Relaxed structures from a DFT study of these cases:
- HfCl4 adsorbed on a full inhibitor layer of butanethiol (bound by BuSH + NH2* → C4H9S* + NH3; 3.4 per nm²) on Si(100)-(2×1), with one NH2 and one H on each dimer, and every NH2 on the same side of the row
- the reaction [C4H9S]* + HfCl4 → Cl* + [C4H9S]HfCl3 at a full inhibitor layer of butanethiol (bound by BuSH + NH2* → C4H9S* + NH3; 3.4 per nm²) on Si(100)-(2×1), with one NH2 and one H on each dimer, and every NH2 on the same side of the row
- HfCl4 adsorbed on a full inhibitor layer of butanethiol (bound by BuSH + NH2* → C4H9S* + NH3; 3.4 per nm²), less one molecule per cell, on Si(100)-(2×1), with one NH2 and one H on each dimer, and every NH2 on the same side of the row
- the reaction [C4H9S]* + HfCl4 → Cl* + [C4H9S]HfCl3 at a full inhibitor layer of butanethiol (bound by BuSH + NH2* → C4H9S* + NH3; 3.4 per nm²), less one molecule per cell, on Si(100)-(2×1), with one NH2 and one H on each dimer, and every NH2 on the same side of the row
- the reaction N-H* + HfCl4 → N-HfCl3* + HCl at a full inhibitor layer of butanethiol (bound by BuSH + NH2* → C4H9S* + NH3; 3.4 per nm²), less one molecule per cell, on Si(100)-(2×1), with one NH2 and one H on each dimer, and every NH2 on the same side of the row

They can include metastable forms and reference structures, such as a clean host or a free molecule. Learned potentials proposed many of the starting structures, and made any amorphous part.

A slab (C16Cl4H56HfS4Si56), relaxed in r2SCAN+rVV10 with the first 32 atoms held:
137
Lattice="10.8715 0 0 0 10.8715 0 0 0 30" pbc="T T F"
H 0.806 0.806 6.005
H 6.239 0.804 6
H 1.912 1.912 6.005
H 7.35 1.914 6
H 3.524 3.524 6.005
H 8.957 3.522 6
H 4.63 4.63 6.005
H 10.068 4.632 6
H 0.804 6.239 6
H 6.242 6.242 6.005
H 7.348 7.348 6.005
H 1.914 7.35 6
H 3.522 8.957 6
H 8.959 8.959 6.005
H 4.632 10.068 6
H 10.066 10.066 6.005
Si 0 0 6.928
Si 5.436 0 6.928
Si 2.718 2.718 6.928
Si 8.154 2.718 6.928
Si 0 5.436 6.928
Si 5.436 5.436 6.928
Si 2.718 8.154 6.928
Si 8.154 8.154 6.928
Si 4.077 1.359 8.287
Si 9.513 1.359 8.287
Si 1.359 4.077 8.287
Si 6.795 4.077 8.287
Si 4.077 6.795 8.287
Si 9.513 6.795 8.287
Si 1.359 9.513 8.287
Si 6.795 9.513 8.287
Si 8.132 0.019 9.631
Si 10.842 2.754 9.639
Si 8.174 5.413 9.648
Si 2.695 5.455 9.635
Si 5.42 8.172 9.642
Si 2.737 10.849 9.647
Si 5.463 2.697 9.655
Si 0.025 8.129 9.655
Si 1.342 1.369 10.906
Si 4.071 4.089 10.923
Si 6.792 6.788 10.931
Si 9.492 9.51 10.919
Si 6.823 1.353 11.079
Si 9.52 4.091 11.093
Si 1.366 6.771 11.086
Si 4.085 9.504 11.074
Si 10.833 0.027 12.217
Si 2.709 2.719 12.22
Si 5.419 5.45 12.259
Si 8.169 8.124 12.255
Si 8.177 2.722 12.488
Si 0.012 5.43 12.52
Si 2.733 8.13 12.466
Si 5.474 10.847 12.459
Si 4.045 1.426 13.644
Si 1.26 9.572 13.614
Si 6.732 4.153 13.702
Si 6.885 9.41 13.736
Si 9.609 1.319 13.784
Si 1.429 3.963 13.761
Si 4.139 6.724 13.794
Si 9.472 6.889 13.782
Si 2.295 0.411 14.795
Si 4.937 3.207 14.887
Si 7.681 5.905 14.95
Si 0.619 2.111 15.022
Si 3.222 4.881 14.976
Si 5.971 7.617 15.017
Si 10.407 8.728 14.973
Si 8.619 10.415 14.967
H 2.734 10.771 16.113
H 7.768 2.527 16.338
H 5.243 2.811 16.285
H 8.062 5.424 16.301
H 0.14 8.421 16.294
S 7.332 0.201 16.638
H 3.155 7.942 16.583
H 0.523 5.249 16.725
S 0.315 2.345 17.14
S 2.905 4.97 17.086
C 7.799 1.888 17.227
S 5.487 7.832 17.157
H 3.768 9.494 17.208
H 2.712 2.006 17.277
H 1.279 6.763 17.275
C 1.243 5.683 17.426
Cl 8.612 7.948 17.447
C 3.765 8.415 17.359
H 8.819 1.837 17.601
H 6.575 4.38 17.565
H 1.786 0.575 17.785
C 1.871 1.655 17.878
H 5.807 2.077 18.044
C 6.83 2.37 18.296
C 6.859 3.881 18.498
H 1.22 8.656 18.519
H 9.643 5.645 18.622
H 7.875 4.216 18.734
H 3.102 6.986 18.817
C 3.294 8.058 18.764
Hf 7.191 9.308 18.812
H 0.807 4.239 18.929
C 0.878 5.324 18.861
H 2.301 9.928 19.063
H 7.062 1.873 19.24
C 2.068 8.865 19.183
C 2.079 2.032 19.334
C 10.43 5.912 19.335
H 10.475 7.005 19.335
Cl 5.257 10.598 19.327
H 2.347 3.087 19.42
H 4.886 3.935 19.38
H 1.684 5.626 19.539
H 4.093 8.257 19.481
C 5.895 4.292 19.604
H 2.966 1.471 19.657
H 5.853 5.376 19.709
Cl 8.874 10.627 19.772
H 0.018 2.235 19.929
H 0.672 0.632 20.149
C 0.916 1.694 20.253
Cl 6.916 7.765 20.548
H 6.195 3.868 20.565
C 1.682 8.606 20.633
H 9.974 4.315 20.731
C 10.06 5.405 20.723
H 1.501 7.544 20.813
H 0.774 9.146 20.906
H 9.109 5.823 21.054
H 2.485 8.923 21.304
H 10.821 5.679 21.459
C 1.22 2.023 21.706
H 1.447 3.086 21.828
H 2.086 1.457 22.061
H 0.375 1.786 22.354

A slab (C16Cl4H56HfS4Si56), relaxed in r2SCAN+rVV10 with the first 32 atoms held:
137
Lattice="10.8715 0 0 0 10.8715 0 0 0 30" pbc="T T F"
H 0.806 0.806 6.005
H 6.239 0.804 6
H 1.912 1.912 6.005
H 7.35 1.914 6
H 3.524 3.524 6.005
H 8.957 3.522 6
H 4.63 4.63 6.005
H 10.068 4.632 6
H 0.804 6.239 6
H 6.242 6.242 6.005
H 7.348 7.348 6.005
H 1.914 7.35 6
H 3.522 8.957 6
H 8.959 8.959 6.005
H 4.632 10.068 6
H 10.066 10.066 6.005
Si 0 0 6.928
Si 5.436 0 6.928
Si 2.718 2.718 6.928
Si 8.154 2.718 6.928
Si 0 5.436 6.928
Si 5.436 5.436 6.928
Si 2.718 8.154 6.928
Si 8.154 8.154 6.928
Si 4.077 1.359 8.287
Si 9.513 1.359 8.287
Si 1.359 4.077 8.287
Si 6.795 4.077 8.287
Si 4.077 6.795 8.287
Si 9.513 6.795 8.287
Si 1.359 9.513 8.287
Si 6.795 9.513 8.287
Si 8.132 0.022 9.638
Si 5.456 2.7 9.648
Si 10.848 2.74 9.64
Si 8.174 5.414 9.65
Si 2.696 5.458 9.641
Si 0.027 8.13 9.645
Si 5.414 8.173 9.641
Si 2.74 10.849 9.649
Si 1.355 1.365 10.923
Si 4.074 4.086 10.928
Si 6.789 6.798 10.929
Si 9.517 9.519 10.914
Si 6.796 1.354 11.073
Si 9.515 4.07 11.08
Si 1.364 6.788 11.081
Si 4.078 9.501 11.079
Si 10.869 0.005 12.242
Si 2.709 2.729 12.243
Si 8.161 8.163 12.233
Si 5.425 5.446 12.259
Si 8.162 2.7 12.474
Si 0.011 5.421 12.476
Si 2.725 8.139 12.485
Si 5.447 10.856 12.465
Si 4 1.404 13.689
Si 6.722 4.122 13.706
Si 9.447 6.852 13.699
Si 6.892 9.46 13.732
Si 1.283 9.566 13.708
Si 9.597 1.294 13.75
Si 1.442 4.021 13.761
Si 4.153 6.74 13.782
Si 2.208 0.488 14.903
Si 4.913 3.195 14.884
Si 7.651 5.919 14.888
Si 6.008 7.644 14.939
Si 10.371 8.63 14.921
Si 0.54 2.203 14.968
Si 3.26 4.916 14.991
Si 8.7 10.358 14.976
H 2.552 0.147 16.309
H 5.212 2.842 16.297
H 7.964 5.605 16.31
H 10.74 8.242 16.313
H 8.398 2.255 16.49
H 6.763 1.576 16.62
H 0.352 4.936 16.558
H 5.634 10.366 16.555
H 9.568 4.304 16.658
H 4.082 9.517 16.699
S 5.958 8.031 17.038
C 7.75 1.601 17.082
S 0.335 2.578 17.067
C 10.552 4.287 17.13
S 3.188 5.038 17.131
C 5.074 9.63 17.142
S 8.449 10.783 17.062
H 1.696 6.951 17.228
H 3.412 7.422 17.185
C 2.69 6.731 17.623
H 7.637 4.183 18.053
H 10.499 6.85 18.128
H 4.915 1.309 18.187
H 6.046 3.485 18.234
H 3.336 0.567 18.289
H 8.893 6.183 18.299
C 7.667 2.082 18.522
C 10.469 4.739 18.579
Cl 0.833 9.875 18.553
C 4.973 10.065 18.596
C 4.33 0.57 18.746
C 7.057 3.474 18.654
C 9.903 6.149 18.723
H 8.677 2.083 18.952
H 0.598 4.682 19.022
H 5.977 10.073 19.037
H 7.083 1.369 19.113
H 9.847 4.039 19.145
C 2.706 6.831 19.146
H 4.39 9.325 19.157
H 4.852 6.892 19.324
H 2.486 7.874 19.4
H 1.883 6.241 19.56
H 4.154 5.336 19.703
C 4.006 6.414 19.826
C 7.01 3.939 20.104
C 4.218 0.992 20.204
H 6.665 4.971 20.179
C 9.857 6.617 20.171
H 9.387 7.6 20.245
H 3.788 1.991 20.298
H 7.998 3.878 20.569
H 10.858 6.682 20.605
Hf 10.844 10.607 20.561
H 5.197 0.995 20.692
H 6.334 3.314 20.693
H 3.582 0.3 20.764
H 9.273 5.935 20.791
Cl 8.578 10.264 20.832
Cl 0.427 1.969 20.875
C 4.001 6.769 21.306
H 3.923 7.851 21.449
H 3.152 6.31 21.82
H 4.913 6.433 21.802
Cl 1.074 9.432 22.204

A slab (C16Cl4H56HfS4Si56), relaxed in r2SCAN+rVV10 with the first 32 atoms held:
137
Lattice="10.8715 0 0 0 10.8715 0 0 0 30" pbc="T T F"
H 0.806 0.806 6.005
H 6.239 0.804 6
H 1.912 1.912 6.005
H 7.35 1.914 6
H 3.524 3.524 6.005
H 8.957 3.522 6
H 4.63 4.63 6.005
H 10.068 4.632 6
H 0.804 6.239 6
H 6.242 6.242 6.005
H 7.348 7.348 6.005
H 1.914 7.35 6
H 3.522 8.957 6
H 8.959 8.959 6.005
H 4.632 10.068 6
H 10.066 10.066 6.005
Si 0 0 6.928
Si 5.436 0 6.928
Si 2.718 2.718 6.928
Si 8.154 2.718 6.928
Si 0 5.436 6.928
Si 5.436 5.436 6.928
Si 2.718 8.154 6.928
Si 8.154 8.154 6.928
Si 4.077 1.359 8.287
Si 9.513 1.359 8.287
Si 1.359 4.077 8.287
Si 6.795 4.077 8.287
Si 4.077 6.795 8.287
Si 9.513 6.795 8.287
Si 1.359 9.513 8.287
Si 6.795 9.513 8.287
Si 8.132 0.016 9.642
Si 10.844 2.749 9.635
Si 2.694 5.459 9.64
Si 5.42 8.175 9.642
Si 2.743 10.849 9.644
Si 5.457 2.696 9.651
Si 8.171 5.418 9.65
Si 0.023 8.127 9.65
Si 1.353 1.37 10.901
Si 4.072 4.087 10.924
Si 6.795 6.804 10.939
Si 9.501 9.501 10.927
Si 6.8 1.347 11.081
Si 9.512 4.078 11.081
Si 1.367 6.789 11.088
Si 4.09 9.51 11.078
Si 10.869 0.005 12.208
Si 2.704 2.725 12.228
Si 5.426 5.449 12.251
Si 8.157 8.148 12.284
Si 8.16 2.704 12.472
Si 0 5.431 12.487
Si 2.743 8.149 12.476
Si 5.451 10.855 12.491
Si 9.599 1.277 13.721
Si 4.007 1.433 13.688
Si 1.408 3.989 13.739
Si 6.727 4.141 13.696
Si 1.3 9.595 13.667
Si 4.142 6.724 13.777
Si 9.461 6.856 13.763
Si 6.863 9.428 13.795
Si 2.235 0.492 14.898
Si 4.913 3.235 14.882
Si 10.433 8.662 14.932
Si 0.524 2.173 14.964
Si 3.204 4.904 14.964
Si 7.679 5.878 14.956
Si 5.975 7.595 15.012
Si 8.7 10.348 14.964
H 7.926 2.253 16.214
H 2.616 0.115 16.286
H 5.182 2.892 16.297
H 8.029 5.383 16.313
H 0.086 8.364 16.288
H 3.199 7.948 16.548
H 6.478 1.404 16.819
H 0.62 5.278 16.874
S 8.434 0.062 17.048
C 7.517 1.651 17.031
S 10.847 2.698 16.957
S 3.015 5.014 17.086
S 5.518 7.81 17.138
H 3.843 9.529 17.067
C 3.813 8.463 17.293
H 1.389 6.78 17.427
H 0.646 0.441 17.494
C 1.375 5.697 17.542
Cl 8.707 7.728 17.667
H 6.616 4.182 17.801
C 0.647 1.376 18.054
H 2.381 2.657 18.247
H 2.752 0.968 18.383
C 7.65 2.365 18.372
H 8.638 2.83 18.436
H 1.199 8.558 18.395
H 5.58 2.94 18.485
C 6.563 3.415 18.583
C 2.009 1.72 18.668
C 3.325 8.213 18.712
H 10.75 1.269 18.825
H 2.126 9.984 18.801
H 9.843 5.39 18.868
H 3.243 7.137 18.879
Hf 7.267 9.175 18.891
Cl 5.498 10.776 18.904
H 1.153 4.192 19.041
C 1.112 5.282 18.984
C 2.013 8.921 19.032
H 7.589 1.641 19.186
H 4.075 8.571 19.418
C 10.642 5.758 19.521
H 10.591 6.849 19.474
H 1.919 5.65 19.627
C 6.676 4.066 19.952
H 7.632 4.582 20.066
H 5.887 4.803 20.105
C 1.955 1.829 20.19
Cl 8.81 10.214 20.331
H 3.498 3.338 20.366
H 4.091 1.688 20.547
H 1.131 2.495 20.47
Cl 6.469 7.683 20.505
C 1.641 8.762 20.5
H 1.708 0.852 20.619
H 6.601 3.316 20.744
H 0.684 9.236 20.722
C 3.257 2.353 20.778
H 1.562 7.707 20.775
C 10.399 5.294 20.95
H 10.352 4.203 21.009
H 2.404 9.211 21.14
H 9.459 5.69 21.337
H 0.328 5.628 21.615
H 3.196 2.45 21.863

A slab (C16H56S4Si56), relaxed in r2SCAN+rVV10 with the first 32 atoms held:
132
Lattice="10.8715 0 0 0 10.8715 0 0 0 27.5" pbc="T T F"
H 0.806 0.806 6.005
H 6.239 0.804 6
H 1.912 1.912 6.005
H 7.35 1.914 6
H 3.524 3.524 6.005
H 8.957 3.522 6
H 4.63 4.63 6.005
H 10.068 4.632 6
H 0.804 6.239 6
H 6.242 6.242 6.005
H 7.348 7.348 6.005
H 1.914 7.35 6
H 3.522 8.957 6
H 8.959 8.959 6.005
H 4.632 10.068 6
H 10.066 10.066 6.005
Si 0 0 6.928
Si 5.436 0 6.928
Si 2.718 2.718 6.928
Si 8.154 2.718 6.928
Si 0 5.436 6.928
Si 5.436 5.436 6.928
Si 2.718 8.154 6.928
Si 8.154 8.154 6.928
Si 4.077 1.359 8.287
Si 9.513 1.359 8.287
Si 1.359 4.077 8.287
Si 6.795 4.077 8.287
Si 4.077 6.795 8.287
Si 9.513 6.795 8.287
Si 1.359 9.513 8.287
Si 6.795 9.513 8.287
Si 8.13 0.02 9.644
Si 5.457 2.694 9.648
Si 10.848 2.742 9.637
Si 8.174 5.417 9.643
Si 2.699 5.457 9.644
Si 0.024 8.129 9.646
Si 5.413 8.178 9.642
Si 2.741 10.85 9.642
Si 1.357 1.363 10.911
Si 4.075 4.077 10.928
Si 6.792 6.799 10.922
Si 9.508 9.508 10.922
Si 6.789 1.349 11.084
Si 9.513 4.077 11.072
Si 1.372 6.798 11.083
Si 4.079 9.516 11.08
Si 0 0.005 12.225
Si 2.709 2.715 12.241
Si 5.435 5.441 12.243
Si 8.146 8.157 12.248
Si 8.16 2.707 12.464
Si 0.014 5.427 12.466
Si 2.735 8.158 12.486
Si 5.431 10.861 12.496
Si 9.59 1.288 13.717
Si 3.989 1.429 13.733
Si 1.42 3.995 13.736
Si 6.732 4.134 13.703
Si 9.46 6.854 13.703
Si 1.292 9.599 13.712
Si 4.157 6.728 13.751
Si 6.857 9.432 13.761
Si 4.927 3.234 14.912
Si 3.228 4.921 14.947
Si 7.698 5.895 14.913
Si 10.363 8.667 14.892
Si 8.679 10.356 14.94
Si 2.19 0.515 14.961
Si 0.476 2.221 14.983
Si 6.001 7.585 14.975
H 5.242 2.898 16.325
H 8.058 5.514 16.311
H 10.694 8.382 16.312
H 2.554 0.113 16.351
H 0.607 5.649 16.37
H 7.724 1.994 16.49
H 3.489 8.271 16.65
H 1.462 7.146 16.789
H 6.361 0.914 16.868
S 10.615 2.945 16.876
S 2.888 5.22 17.037
S 8.483 10.647 17.047
C 1.291 6.111 17.09
S 5.79 7.721 17.091
H 4.419 9.712 17.107
C 7.364 1.221 17.175
C 4.245 8.659 17.341
H 9.579 6.469 17.821
H 0.252 0.82 17.922
H 2.52 1.701 18.027
H 6.938 3.778 18.068
C 0.38 1.864 18.217
H 1.698 8.749 18.378
H 5.525 2.855 18.537
C 0.703 6.033 18.49
H 10.426 7.863 18.452
C 7.374 1.74 18.604
H 1.981 3.246 18.62
C 10.258 6.794 18.617
C 1.788 2.175 18.692
H 0.534 4.981 18.737
C 6.578 3.029 18.782
C 3.792 8.481 18.781
H 2.53 10.224 18.811
H 8.412 1.924 18.9
H 10.541 2.05 19.027
H 3.713 7.41 18.995
C 2.455 9.159 19.055
H 1.428 6.415 19.217
H 6.992 0.966 19.28
H 4.56 8.88 19.456
H 4.078 1.141 19.925
C 9.598 6.585 19.971
H 8.646 7.115 20.031
C 2 1.718 20.132
H 9.403 5.525 20.147
C 6.694 3.575 20.198
H 1.627 0.699 20.261
H 6.129 4.502 20.315
H 3.843 2.812 20.43
H 7.736 3.787 20.449
C 3.461 1.796 20.548
C 2.006 8.983 20.5
H 1.001 9.376 20.661
H 1.391 2.346 20.791
H 10.238 6.944 20.781
H 1.997 7.927 20.78
H 6.318 2.856 20.929
H 2.684 9.498 21.185
H 3.604 1.502 21.589

A slab (C16H56S4Si56), relaxed in r2SCAN+rVV10 with the first 32 atoms held:
132
Lattice="10.8715 0 0 0 10.8715 0 0 0 27.5" pbc="T T F"
H 0.806 0.806 6.005
H 6.239 0.804 6
H 1.912 1.912 6.005
H 7.35 1.914 6
H 3.524 3.524 6.005
H 8.957 3.522 6
H 4.63 4.63 6.005
H 10.068 4.632 6
H 0.804 6.239 6
H 6.242 6.242 6.005
H 7.348 7.348 6.005
H 1.914 7.35 6
H 3.522 8.957 6
H 8.959 8.959 6.005
H 4.632 10.068 6
H 10.066 10.066 6.005
Si 0 0 6.928
Si 5.436 0 6.928
Si 2.718 2.718 6.928
Si 8.154 2.718 6.928
Si 0 5.436 6.928
Si 5.436 5.436 6.928
Si 2.718 8.154 6.928
Si 8.154 8.154 6.928
Si 4.077 1.359 8.287
Si 9.513 1.359 8.287
Si 1.359 4.077 8.287
Si 6.795 4.077 8.287
Si 4.077 6.795 8.287
Si 9.513 6.795 8.287
Si 1.359 9.513 8.287
Si 6.795 9.513 8.287
Si 8.132 0.021 9.642
Si 5.457 2.697 9.647
Si 10.85 2.739 9.642
Si 8.175 5.415 9.647
Si 2.696 5.457 9.642
Si 0.022 8.133 9.647
Si 5.414 8.175 9.642
Si 2.74 10.851 9.647
Si 1.359 1.365 10.927
Si 4.077 4.083 10.926
Si 6.795 6.801 10.926
Si 9.513 9.519 10.926
Si 6.795 1.353 11.079
Si 9.513 4.07 11.079
Si 1.36 6.788 11.079
Si 4.078 9.506 11.079
Si -0.001 0.007 12.249
Si 2.717 2.725 12.248
Si 5.436 5.443 12.248
Si 8.153 8.161 12.248
Si 8.161 2.703 12.477
Si 0.007 5.421 12.476
Si 2.725 8.139 12.477
Si 5.443 10.857 12.477
Si 4.004 1.409 13.712
Si 6.722 4.127 13.713
Si 9.44 6.845 13.711
Si 1.287 9.563 13.713
Si 9.593 1.299 13.754
Si 1.439 4.017 13.753
Si 4.157 6.735 13.753
Si 6.875 9.453 13.753
Si 2.205 0.486 14.91
Si 4.923 3.203 14.911
Si 7.641 5.921 14.91
Si 10.358 8.638 14.909
Si 0.544 2.203 14.968
Si 3.262 4.92 14.968
Si 5.98 7.638 14.968
Si 8.698 10.355 14.969
H 2.525 0.155 16.326
H 5.243 2.87 16.326
H 7.962 5.59 16.326
H 10.675 8.305 16.325
H 8.441 2.203 16.52
H 0.284 4.925 16.522
H 3.005 7.644 16.513
H 5.725 10.36 16.522
H 6.825 1.503 16.733
H 9.541 4.223 16.738
H 1.388 6.945 16.721
H 4.108 9.662 16.73
C 7.835 1.538 17.145
S 0.408 2.582 17.07
C 10.552 4.259 17.147
S 3.122 5.303 17.069
C 2.397 6.98 17.137
S 5.841 8.017 17.07
C 5.117 9.695 17.144
S 8.561 10.732 17.071
H 4.979 1.396 18.087
H 7.69 4.112 18.082
H 10.4 6.831 18.091
H 2.261 9.557 18.069
H 0.703 8.814 18.324
H 3.424 0.65 18.35
H 6.138 3.361 18.351
H 8.852 6.072 18.365
C 7.817 2.024 18.586
C 10.538 4.742 18.589
C 2.373 7.469 18.577
C 5.098 10.178 18.586
C 4.451 0.681 18.727
C 7.167 3.397 18.726
C 9.882 6.112 18.735
C 1.728 8.846 18.709
H 8.847 2.054 18.959
H 0.697 4.774 18.959
H 3.401 7.496 18.956
H 6.126 10.204 18.962
H 7.283 1.299 19.208
H 10.008 4.013 19.212
H 1.832 6.749 19.198
H 4.559 9.454 19.206
C 1.713 9.352 20.144
C 4.447 1.181 20.165
H 4.043 2.193 20.231
C 7.164 3.9 20.162
H 6.761 4.913 20.226
C 9.883 6.613 20.172
H 9.468 7.62 20.24
H 1.316 10.367 20.2
H 5.457 1.194 20.581
H 8.175 3.914 20.577
H 0.025 6.637 20.58
H 2.718 9.359 20.571
H 3.84 0.536 20.803
H 6.557 3.257 20.802
H 9.288 5.961 20.814
H 1.093 8.716 20.778

A slab (C16H56S4Si56), relaxed in r2SCAN+rVV10 with the first 32 atoms held:
132
Lattice="10.8715 0 0 0 10.8715 0 0 0 27.5" pbc="T T F"
H 0.806 0.806 6.005
H 6.239 0.804 6
H 1.912 1.912 6.005
H 7.35 1.914 6
H 3.524 3.524 6.005
H 8.957 3.522 6
H 4.63 4.63 6.005
H 10.068 4.632 6
H 0.804 6.239 6
H 6.242 6.242 6.005
H 7.348 7.348 6.005
H 1.914 7.35 6
H 3.522 8.957 6
H 8.959 8.959 6.005
H 4.632 10.068 6
H 10.066 10.066 6.005
Si 0 0 6.928
Si 5.436 0 6.928
Si 2.718 2.718 6.928
Si 8.154 2.718 6.928
Si 0 5.436 6.928
Si 5.436 5.436 6.928
Si 2.718 8.154 6.928
Si 8.154 8.154 6.928
Si 4.077 1.359 8.287
Si 9.513 1.359 8.287
Si 1.359 4.077 8.287
Si 6.795 4.077 8.287
Si 4.077 6.795 8.287
Si 9.513 6.795 8.287
Si 1.359 9.513 8.287
Si 6.795 9.513 8.287
Si 8.13 0.021 9.641
Si 5.46 2.694 9.648
Si 10.844 2.744 9.637
Si 8.171 5.417 9.648
Si 2.7 5.459 9.641
Si 0.024 8.131 9.648
Si 5.415 8.174 9.645
Si 2.742 10.848 9.644
Si 1.355 1.364 10.907
Si 4.082 4.084 10.923
Si 6.79 6.796 10.935
Si 9.507 9.512 10.922
Si 6.795 1.349 11.083
Si 9.509 4.075 11.077
Si 1.373 6.796 11.08
Si 4.082 9.51 11.081
Si 10.868 0.01 12.225
Si 2.711 2.725 12.222
Si 5.432 5.437 12.262
Si 8.148 8.16 12.252
Si 8.158 2.704 12.476
Si 0.014 5.428 12.463
Si 2.739 8.148 12.487
Si 5.443 10.855 12.489
Si 9.592 1.287 13.733
Si 3.994 1.431 13.696
Si 1.427 4 13.725
Si 6.731 4.126 13.726
Si 9.464 6.856 13.702
Si 1.29 9.591 13.693
Si 4.156 6.727 13.777
Si 6.866 9.436 13.772
Si 2.206 0.509 14.913
Si 4.905 3.224 14.91
Si 7.707 5.897 14.919
Si 10.375 8.662 14.898
Si 0.499 2.224 14.97
Si 3.218 4.913 14.969
Si 6.01 7.585 14.985
Si 8.691 10.352 14.958
H 2.615 0.1 16.284
H 5.161 2.857 16.33
H 8.084 5.533 16.317
H 10.73 8.368 16.31
H 0.645 5.785 16.396
H 6.625 1.311 16.46
H 8.178 2.177 16.491
H 3.579 8.543 16.532
H 1.632 7.178 16.885
C 7.551 1.453 17.019
S 10.812 2.866 16.951
S 2.865 5.115 17.074
C 1.356 6.154 17.144
S 5.778 7.732 17.098
H 4.642 9.859 17.063
S 8.455 10.732 17.051
C 4.33 8.832 17.277
H 1.999 1.801 17.594
H 6.342 3.785 17.82
H 9.653 6.666 17.838
H 0.584 0.824 18.048
C 1.006 1.832 18.041
H 1.78 9.345 18.116
H 8.043 3.921 18.206
C 7.277 1.932 18.442
C 7.107 3.448 18.526
C 0.732 6.082 18.529
H 10.574 7.986 18.531
H 0.482 5.039 18.739
C 10.337 6.923 18.656
C 3.758 8.713 18.681
H 2.814 10.643 18.673
H 6.388 1.426 18.836
H 3.497 7.666 18.869
C 2.534 9.602 18.871
H 8.111 1.64 19.088
H 1.465 6.39 19.285
C 1.102 2.405 19.445
H 1.617 3.37 19.404
H 4.529 8.981 19.412
H 9.975 3.187 19.596
C 6.739 3.915 19.927
H 1.758 1.734 20.017
H 6.649 5.002 19.968
C 9.633 6.706 19.988
H 8.715 7.293 20.048
H 9.367 5.654 20.121
H 10.162 1.567 20.238
C 10.649 2.548 20.179
H 5.783 3.489 20.242
C 1.926 9.49 20.262
H 1.028 10.106 20.355
H 1.643 8.459 20.484
H 7.495 3.61 20.656
H 10.273 6.994 20.827
H 2.636 9.81 21.029
H 0.418 4.121 21.522
C 10.829 3.131 21.573
H 9.876 3.234 22.095
H 0.606 2.496 22.183

A slab (C16H56S4Si56), relaxed in r2SCAN+rVV10 with the first 32 atoms held:
132
Lattice="10.8715 0 0 0 10.8715 0 0 0 27.5" pbc="T T F"
H 0.806 0.806 6.005
H 6.239 0.804 6
H 1.912 1.912 6.005
H 7.35 1.914 6
H 3.524 3.524 6.005
H 8.957 3.522 6
H 4.63 4.63 6.005
H 10.068 4.632 6
H 0.804 6.239 6
H 6.242 6.242 6.005
H 7.348 7.348 6.005
H 1.914 7.35 6
H 3.522 8.957 6
H 8.959 8.959 6.005
H 4.632 10.068 6
H 10.066 10.066 6.005
Si 0 0 6.928
Si 5.436 0 6.928
Si 2.718 2.718 6.928
Si 8.154 2.718 6.928
Si 0 5.436 6.928
Si 5.436 5.436 6.928
Si 2.718 8.154 6.928
Si 8.154 8.154 6.928
Si 4.077 1.359 8.287
Si 9.513 1.359 8.287
Si 1.359 4.077 8.287
Si 6.795 4.077 8.287
Si 4.077 6.795 8.287
Si 9.513 6.795 8.287
Si 1.359 9.513 8.287
Si 6.795 9.513 8.287
Si 8.13 0.02 9.644
Si 5.457 2.695 9.646
Si 10.848 2.742 9.636
Si 8.172 5.417 9.645
Si 2.697 5.46 9.643
Si 0.023 8.131 9.646
Si 5.415 8.176 9.642
Si 2.743 10.847 9.643
Si 1.355 1.36 10.908
Si 4.077 4.081 10.923
Si 6.791 6.799 10.928
Si 9.506 9.507 10.925
Si 6.788 1.349 11.083
Si 9.514 4.076 11.071
Si 1.37 6.801 11.083
Si 4.083 9.511 11.082
Si 10.869 0.004 12.226
Si 2.71 2.717 12.228
Si 5.43 5.442 12.248
Si 8.146 8.156 12.257
Si 8.158 2.707 12.462
Si 0.013 5.431 12.463
Si 2.737 8.156 12.491
Si 5.437 10.856 12.496
Si 9.584 1.289 13.716
Si 3.99 1.43 13.715
Si 1.429 4.004 13.72
Si 6.735 4.137 13.703
Si 9.46 6.852 13.71
Si 1.297 9.602 13.712
Si 4.158 6.727 13.766
Si 6.865 9.437 13.775
Si 2.187 0.535 14.943
Si 4.937 3.22 14.904
Si 3.236 4.9 14.948
Si 7.695 5.897 14.926
Si 10.381 8.657 14.897
Si 0.468 2.242 14.959
Si 5.998 7.591 14.988
Si 8.699 10.348 14.958
H 2.577 0.162 16.331
H 5.259 2.874 16.313
H 8.054 5.505 16.322
H 0.63 5.711 16.337
H 10.723 8.359 16.313
H 3.457 8.38 16.487
H 7.677 1.929 16.608
H 6.352 0.766 16.845
S 10.544 2.809 16.88
H 1.565 7.117 16.889
S 2.852 5.085 17.046
H 4.399 9.778 17.027
C 1.315 6.078 17.109
S 5.706 7.751 17.095
S 8.515 10.591 17.072
C 7.322 1.099 17.226
C 4.171 8.731 17.241
H 1.041 1.061 17.812
H 9.604 6.526 17.765
H 1.78 2.665 18.019
C 0.851 2.097 18.093
H 1.601 9.159 18.065
H 6.558 3.529 18.262
C 0.673 5.939 18.479
H 5.255 2.402 18.575
H 0.452 4.882 18.646
C 10.258 6.746 18.616
H 10.478 7.817 18.56
C 3.595 8.572 18.639
C 7.226 1.527 18.682
H 2.586 10.466 18.682
H 3.377 7.513 18.813
C 2.337 9.411 18.839
C 6.262 2.689 18.9
H 8.224 1.822 19.022
H 6.925 0.67 19.296
H 1.388 6.234 19.256
H 4.35 8.861 19.379
C 0.267 2.151 19.501
H 10.399 1.352 19.602
H 10.601 3.094 19.657
H 2.673 3.587 19.822
C 9.523 6.435 19.912
H 9.241 5.379 19.953
H 8.61 7.027 20.001
C 1.716 9.228 20.217
H 2.01 1.177 20.314
H 0.802 9.815 20.325
C 6.223 3.141 20.353
H 1.461 8.181 20.396
H 5.55 3.989 20.486
C 1.355 2.016 20.57
H 7.216 3.446 20.692
C 2.184 3.283 20.75
H 10.149 6.646 20.783
H 5.883 2.336 21.007
H 2.408 9.537 21.004
H 1.553 4.114 21.075
H 0.884 1.752 21.521
H 2.963 3.14 21.501
